formula, space group, case, method, remark, result
amorphous Al2O3 with 7.2 OH per nm², -, "reaction O-[C3H9Si]* + MoCp2H2 → O-MoH(C5H5)2* + [C3H9Si]H (MoCp2H2 = bis(cyclopentadienyl)dihydridomolybdenum) at a full inhibitor layer of (dimethylamino)trimethylsilane (bound by SiMe3(NMe2) + H* → SiC3H9* + C2H7N; 2.7 per nm²), 1.11 nm² cell, gas at 10 Pa", transition-state theory on HSE06-D3(BJ)//r2SCAN+rVV10, "not checked against measurements; from a constrained structure, not a true saddle; one patch of a glass that a learned potential made; the slab has a lower form; with estimated vibrations", "Arrhenius activation energy at 250 °C, relative to the adsorbed state 3.58 eV; log k (base 10, k in s⁻¹) for the surface reaction from the adsorbed state at 250 °C -22.3; log10(k_−1/s⁻¹) for the reverse step at 250 °C -4.1; log10 of the reaction probability per surface collision at 250 °C -33.3"
"SiHCl3 adsorbed on Si(100)-(2×1), with one H on each dimer atom", -, "coverage 0.85 per nm², intact", r2SCAN+rVV10, -, smallest interatomic distance between non-bonded adsorbate Si and surface H atoms 2.95 angstrom; largest Si-Cl bond length change upon adsorption 0.004 angstrom; largest Si-H bond length change upon adsorption 0.003 angstrom
amorphous HfO₂ with 6.7 OH/nm², -, "reaction O-[C4H12NSi]* + Hf(MeCp)2Me(OMe) → O-Hf(MeCp)2(OMe)* + [C4H12NSi]Me (Hf(MeCp)2Me(OMe) = methoxo(methyl)bis(methylcyclopentadienyl)hafnium) at a full inhibitor layer of bis(dimethylamino)dimethylsilane (bound by SiMe2(NMe2)2 + H* → SiC4H12N* + C2H7N; 1.7 per nm²), less one molecule per cell,, lateral cell area 1.19 nm², under 10 Pa of gas", transition-state theory on optB88-vdW//r2SCAN+rVV10, not checked against measurements; an unconfirmed saddle; one patch of a glass that a learned potential made; other bonds change too; with estimated vibrations, "log k (base 10, k in s⁻¹) for the surface reaction from the adsorbed state at 250 °C -19.5"
gas-phase dissociation BMe2Br → BMe2 + Br, -, -, B2GP-PLYP-D3(BJ)//ωB97X-D3(BJ), not checked against measurements, dissociation energy at 0 K 4.50 eV
"SiOCH, modeled as methylated amorphous SiO₂ with 2.8 Si-CH₃ and 1.4 OH per nm²", -, "reaction [C4H7O2]* + Ru(tmm)(CO)3 → [C4H7O2]Ru(tmm)(CO)2* + CO (Ru(tmm)(CO)3 = tricarbonyl(trimethylenemethane)ruthenium) at a full inhibitor layer of butanoic acid (bound by nPrCOOH + OH* → C4H7O2* + H2O; 0.7 per nm²), lateral cell area 1.45 nm², under 10 Pa of gas", transition-state theory on optB88-vdW//r2SCAN+rVV10, not checked against measurements; an unconfirmed saddle; one patch of a glass that a learned potential made; the slab may have a lower form; with estimated vibrations, "log k (base 10, k in s⁻¹) for the surface reaction from the adsorbed state at 250 °C -5.0"
the gas-phase dissociative ionization e⁻ + ZrH3(SH) → ZrH3⁺ + SH + 2 e⁻, -, -, B2GP-PLYP-D3(BJ)//ωB97X-D3(BJ), not checked against measurements, 0 K thermochemical limit for the reaction 11.51 eV
Hf-N cleavage by aqueous OH⁻ etchant on surface-oxidized Hf nitride (surface cluster model Hf(OH)₃-NHHf(OH)₃), -, "reactants plus 3 explicit H2O, etchant conc. 1 M, hydrolysis route", ωB97M-V/C-PCM//B3LYP-D4, "this method missed its lab check; includes the metal's uptake of water; the metal may hold too few waters; forms with a further bridge, which can be much lower, were left out", Gibbs free energy of association of the separated reactants into the reactant complex at 25 °C -220.7 kJ/mol; Gibbs free energy of activation for Hf–N bond cleavage at 25 °C relative to the separated reactants -174.5 kJ/mol; ΔGPC relative to isolated reactants (T = 25 °C) -228.1 kJ/mol
indium gallium zinc oxide, "R3m, No. 160", "Cr dopant on a Ga site, ordered structure, charge state +1, 2 unpaired electrons, phonon-carrier scattering neglected, directionally averaged", r2SCAN + T-matrix and Boltzmann transport, "this method missed its lab check on dopants that give free carriers; the defect's scattering is probably a little low; leaves out scattering by the defect's spin or reorientation; the real, disordered material conducts heat much less well", "300 K lattice thermal conductivity at a defect density of 1E17 cm-3 24.8 W/m-K; phonon heat conductivity for 1 × 10¹⁸ defects per cubic centimetre at room temperature 24.8 W/m-K; κph (T = 300 K, n_def = 1 × 10¹⁹ cm⁻³) 24.7 W/m-K; kph (300 K, defect conc. 1e20 cm⁻³) 23.9 W/m-K; lattice thermal conductivity at room temperature for a defect concentration of 1 × 10²¹ cm⁻³ 19.5 W/m-K"